LDA gives the (11-20) surface of SnGeSTe [R3m] (4.2 Å film) (remark: doubtful: it includes the strain energy of another functional's geometry) a surface formation energy of 0.3 J/m^2.
PBEsol0 predicts that a S-for-F substitution (S_F) in H₄PF [P6₃mc] (substituted fraction x = 1/6) has a calculated maximum bandgap in the neighbourhood of the Fermi energy of 4.426 eV, a calculated energy gap between occupied and unoccupied states of 1.327 eV, a net spin magnetisation per cell of 1 μB and a maximum local spin moment of 0.529 μB.